First-principles data

r²SCAN run on monoclinic zirconia, carbon at the oxygen position adjacent to gallium at the zirconium position, defect charge +3, O site with CN = 3, host d(O–Zr) = 2.05–2.16 Å finished: Zr Bader charge (one atom, 4.0 Å from the defect center) = 2.68 e, Zr Bader charge (one atom, 4.1 Å from the defect center) = 2.67 e, O Bader charge (one atom, 4.2 Å from the defect center) = -1.33 e, O Bader charge (one atom, 5.2 Å from the defect center) = -1.33 e
r2SCAN+rVV10 run on Zr adatom on free-standing O-doped 1H-WS₂ monolayer (one upper-face S replaced by O), binding site reached from above the sheet finished: net atomic charge of Zr from Bader analysis = 1.51 e, Hirshfeld-partitioned spin magnetization on Zr = 1.00 μB, total spin magnetic moment = 2 μB, nearest-neighbour Zr–O distance = 1.93 Å, nearest-neighbour Zr–S distance = 2.54 Å, nearest-neighbour Zr–W distance = 2.74 Å
r2SCAN on r2SCAN+rVV10 geometries run on bare NiSi(010), in the setting Pnma, whose b is the shortest axis, Zr atom (bonded to 4 N, and to Ni and Si of the surface) of intact adsorbed Zr(NMe2)4, coverage 0.44 per nm² (remark: the thin slab distorts; the surface is metastable, as it has a lower form; partly dissociated, with a bond stretched by over 18%) finished: net Bader charge of the zirconium atom in the ground state = 2.23 e, atoms-in-molecules (AIM) charge on Zr with the core vacancy present and its charge counted = 1.90 e, Bader electrons gained by the adsorbate upon core-hole creation (overestimates the charge transfer) = 1.04